Task: estimate the DFT-PBE result for a neutral V_Nb center in Li2TaNbO6 (R3) (40-atom host supercell).
Answer: M_tot per cell 5 μ_B and maximum local spin moment 0.917 μ_B

Task: estimate the DFT-PBE result for the (110) facet of Ti2ReRu (Fm-3m) (4.4-Å-thick slab).
Answer: DOS within ~0.2 eV of EF 1.151 states/eV per atom